Simulation summary

Within GGA-PBE, ZrPtGe2 [Pmn21] is found to have an atomic volume of 18.1 Å³/atom.